DFT results

Formula; System; Functional; Remark; Result
non-crystalline Zr2Al2O7; reaction Al-O + HCl → Al-Cl + H-O of one molecule with one Al-O bond, one representative 1.83 Å bond forming angles of 92°, 101° and 110° at O, with 4 O ligands on the attacked Al and 3 Al and 1 Zr on the leaving O; r2SCAN+rVV10; "this method missed its lab check on reaction energies; a learned potential made the glass; other bonds change too; the search is unsure in glasses with a metal; the molecule falls apart with no barrier; the attacked bond doesn't fully break; includes a lasting rearrangement of the glass"; "free energy of reaction (each gas at 1 bar, 25 °C) 2.48 eV; free energy of reaction (each gas at 1 bar, 400 °C) 3.10 eV; free energy of reaction (each gas at 1 bar, 900 °C) 3.90 eV"
non-crystalline Al2SiO5; reaction Al-O + H2 → Al-H + H-O of one molecule with one Al-O bond, for one representative 1.76 Å Al–O bond, attacked Al coordinated by 4 O, leaving O by 3 Al, at 114° and 128° to the breaking bond; r2SCAN+rVV10; "this method missed its lab check on reaction energies; a learned potential made the glass; the search is unsure in glasses with a metal; the attacked bond doesn't fully break"; "free energy of reaction (each gas at 1 bar, 25 °C) 2.61 eV; free energy of reaction (each gas at 1 bar, 400 °C) 3.11 eV; free energy of reaction (each gas at 1 bar, 900 °C) 3.78 eV"
amorphous La2Si2O7; reaction La-O + HBr → La-Br + H-O of one molecule with one La-O bond, at one 2.64 Å bond picked for a low product, with the attacked La bonded to 9 O, and the leaving O to 3 La at angles of 95° and 138° to the bond; r2SCAN+rVV10; "this method missed its lab check on reaction energies; a learned potential made the glass; other bonds change too; the search is unsure in glasses with a metal; the molecule falls apart with no barrier; the attacked bond doesn't fully break"; "free energy of reaction (each gas at 1 bar, 25 °C) -1.36 eV; free energy of reaction (each gas at 1 bar, 400 °C) -0.78 eV; free energy of reaction (each gas at 1 bar, 900 °C) -0.04 eV"
amorphous MgAl2O4; reaction Al-O + HF → Al-F + H-O of one molecule with one Al-O bond, at one 1.73 Å bond picked as typical, with the attacked Al bonded to 4 O, and the leaving O to 2 Al and 2 Mg at angles of 118°, 127° and 130° to the bond; r2SCAN+rVV10; "this method missed its lab check on reaction energies; a learned potential made the glass; other bonds change too; the search is unsure in glasses with a metal; the molecule falls apart with no barrier; the attacked bond doesn't fully break"; "free energy of reaction (each gas at 1 bar, 25 °C) -0.04 eV; free energy of reaction (each gas at 1 bar, 400 °C) 0.54 eV; free energy of reaction (each gas at 1 bar, 900 °C) 1.30 eV"
non-crystalline GeS2; reaction S-S + CH3OH → S-OCH3 + H-S of one molecule with one S-S bond, d(S–S) = 2.06 Å, site selected for a low-lying TS, attacked S (1 S + 1 Ge), leaving S (1 S + 1 Ge, at 93° to the bond); r2SCAN+rVV10; "this method missed its lab check on reaction energies; a learned potential made the glass"; "free energy of reaction (each gas at 1 bar, 25 °C) 1.18 eV; free energy of reaction (each gas at 1 bar, 400 °C) 1.81 eV; free energy of reaction (each gas at 1 bar, 900 °C) 2.59 eV"
non-crystalline In2O3; reaction In-O + HBr → In-Br + H-O of one molecule with one In-O bond, one site picked for a low TS, d(In–O) = 2.24 Å, CN(attacked In) = 5 O, CN(leaving O) = 4 In, ∠In–O–In = 97°, 101°, 135° to the bond; r2SCAN+rVV10; "this method missed its lab check on reaction energies; a learned potential made the glass; other bonds change too; the search is unsure in glasses with a metal; the molecule falls apart with no barrier"; "free energy of reaction (each gas at 1 bar, 25 °C) 1.29 eV; free energy of reaction (each gas at 1 bar, 400 °C) 1.91 eV; free energy of reaction (each gas at 1 bar, 900 °C) 2.71 eV"
silicon (amorphous, hydrogenated, 10 at.% H, cell formula H12Si108); reaction Si-H + CH3OH → Si-OCH3 + H2 of one molecule with one Si-H bond, at one representative 1.5 Å bond, attacked Si with bond lengths Si–H 1.50 Å and Si–Si 2.33, 2.35 and 2.48 Å, leaving H bonded to 1 Si; r2SCAN+rVV10; "this method missed its lab check on reaction energies; a learned potential made the glass; some cells of the glass have a lower form"; "free energy of reaction (each gas at 1 bar, with the by-product removed to the gas, 25 °C) 0.06 eV; free energy of reaction (each gas at 1 bar, with the by-product removed to the gas, 400 °C) 0.31 eV; free energy of reaction (each gas at 1 bar, with the by-product removed to the gas, 900 °C) 0.60 eV"
porous organosilica glass (SiCOH) with Me/Si = 2/3 (simulation cell: Si27C18O45H54); reaction Si-CH3 + HBr → Si-Br + CH4 of one molecule with one Si-CH3 bond, 1.84 Å bond selected for a low-energy activated complex, first shell of 3 O and 1 C for the attacked Si, 3 H and 1 Si for the leaving C, Si–C–neighbor angles 111°, 111°, 111°; r2SCAN+rVV10; "this method missed its lab check on reaction energies; the glass is a bond-switching model"; "free energy of reaction (each gas at 1 bar, with the by-product removed to the gas, 25 °C) -0.92 eV; free energy of reaction (each gas at 1 bar, with the by-product removed to the gas, 400 °C) -0.88 eV; free energy of reaction (each gas at 1 bar, with the by-product removed to the gas, 900 °C) -0.79 eV"